Simulation summary

Calculations on monoclinic ZrGeSiO<sub>6</sub> (space group P2, No. 3) with PBEsol yield a calculated minimum direct band gap of 4.580 eV. With HSE06@PBE, we obtain for rutile SnO2 (space group P42/mnm) (-0.75% uniaxial strain along [001]) a calculated minimum direct band gap of 2.400 eV. Experimentally, unstrained SnO2 (rutile, P42/mnm) has a band gap of 3.5 eV. With PBE+D3(BJ), we obtain for ilmenite-type cadmium metastannate (at 3 GPa) a calculated minimum direct band gap of 1.098 eV. As measured, CdSnO3 (ilmenite, R-3) at ambient pressure has a band gap of 3.07 eV. Calculations on rock salt zinc(II) oxide (-3% biaxial strain in the (110) plane) with PBEsol yield a calculated minimum direct band gap of 2.257 eV. Experiment gives unstrained ZnO (wurtzite, P63mc) a band gap of 3.2 eV. Calculations on ZrI4 (space group P2/c) (+1.2% uniaxial strain along [100]) with HSE06 yield a calculated minimum direct band gap of 2.603 eV. Calculations on rhombohedral ordered GaP<sub>0.875</sub>As<sub>0.125</sub> (space group R3, No. 146) (+2% biaxial strain in the (0001) plane, other dimensions held) with HSE06@PBE (remark: doubtful: the gap is so narrow that the bands may be crossed or inverted) yield a calculated minimum direct band gap of 0.120 eV. With HSEsol, we obtain for Ba2HgZnO4 (space group P4/mmm) (+2% biaxial strain in the (001) plane, other dimensions held) a calculated minimum direct band gap of 2.655 eV. Calculations on rhombohedral ordered AlAs<sub>0.5</sub>Sb<sub>0.5</sub> (space group R3m, No. 160) (+0.75% biaxial strain in the (0001) plane) with PBE+D3(BJ) yield a calculated minimum direct band gap of 0.472 eV.